First-principles data

* PdTe2 [P-3m1], biaxially strained by -2% in the (0001) plane: r2SCAN meta-GGA DOS near EF (about ±0.2 eV) 0.478 states/eV per atom
* Mn3Co2Ni [P4/mmm], +1.6% biaxial strain in the (001) plane, other dimensions held: DFT (PBE) DOS near EF (about ±0.2 eV) 0.774 states/eV per atom, spin polarization around the Fermi energy 63.43 %, largest single-site spin moment (m_max) 3.315 Bohr magnetons, E_strained − E_unstrained 7.163 meV atom⁻¹, mean in-plane stress σ∥ (positive = tensile) 5.968 GPa